formula; symmetry; case; functional; remark; result
LaCuO3; R-3c; -; r2SCAN; -; "mean imaginary relative permittivity ε″ due to interband transitions in the 800–2500 nm range 10.8; mean absorption cross section per unit volume of a small sphere in water at wavelengths from 700 to 1350 nm 13.4 μm² per μm³; mean absorption cross section per unit volume of a small sphere in water at wavelengths from 400 to 700 nm 45.6 μm² per μm³"
FeOCl-type ZrNI; -; temperature: 300, bands: hse06, carriers: electrons, doping: 18; strained cells' levels (r2SCAN, without spin-orbit coupling); -; deformation potential Ξ of the conduction band 3.2 eV
KBeH3; P63/mmc; -; r2SCAN; -; "D_calc 1.61 g/cm³; energy above the convex hull of competing phases 92 meV atom⁻¹; atomisation energy per atom 2.56 eV per atom"
InSbSiO6; P312; temperature: 300; r2SCAN; -; κ_L,c(300 K) from DFT (r2SCAN) + phonon BTE 15.77 W/mK
AlV2O6; P42/mnm; (110) surface; r2SCAN; -; specific surface energy 0.53 J/m2
AlTa4S8; F-43m, No. 216; gap: HSE06; an index that was given by hand; with an index that was given by hand; "best focus (BF) difference between two pitches on the photomask 5.1 nm; thickness for OD 3 at 193 nm 38 nm; contrast of the reticle's dense line/space pattern 96.6 %; Re(ñ) of the film at 193 nm 2.99; extinction coefficient k of the film at 193 nm 2.60"
TlI2; P21/c; -; r2SCAN; -; optical dielectric constant calculated with r2SCAN 6.96
ZrNbO3N; P-1; -; r2SCAN; -; "shear modulus 104 GPa; elastic modulus 271 GPa"
Lu5AlTeO12; C2; -; HSE06; -; "theoretical smallest direct band-gap energy E_g,dir 4.76 eV; theoretical energy gap including spin-orbit interaction 4.68 eV; D_calc 8.64 g/cm³; energy above the convex hull of competing phases 24 meV atom⁻¹"
TiV4MoSi2; P-4m2, No. 115; -; r2SCAN; -; "D_calc 6.20 g/cm³; energy above the convex hull of competing phases 68 meV atom⁻¹; atomisation energy per atom 5.27 eV per atom; density of states at the Fermi level 1.17 per eV per atom"
NaLi2C12; P6/mmm, No. 191; -; r2SCAN; -; formation enthalpy 0.03 eV per atom
Zn2GaAs5; I-42m, No. 121; spin-unpolarized; r2SCAN; -; "D_calc 5.27 g/cm³; atomisation energy per atom 2.71 eV per atom; density of states at the Fermi level 0.036 per eV per atom"
FeBe4B; R3m, No. 160; -; LDA; -; "shear modulus 143 GPa; elastic modulus 348 GPa"
SrLa2O4; I-42d; -; r2SCAN; -; magnetization M 0.00 Bohr magnetons per atom
HfZr2Ta2O11; Pnma; -; r2SCAN; -; B_0 227 GPa
LiMg2NTe; P4/mmm, No. 123; -; Meep, on r2SCAN with the gap of HSE06; -; efficiency of one zone of a flat lens at a wavelength of 633 nm 72 %